DFT results

compound & space group & functional & result \\
\hline
KNaLaTaO$_{5}$ & No. 129 & r2SCAN meta-GGA & theoretical density 5.51 g cm⁻³; decomposition energy ΔE$_{d}$ (compound minus competing phases) -22 meV atom⁻¹; crystal binding energy relative to isolated atoms 6.11 eV per atom \\
MgV$_{2}$O$_{5}$ (magnesium vanadium oxide) & No. 63 & r2SCANh & magnetic moment per atom 0.00 Bohr magnetons per atom \\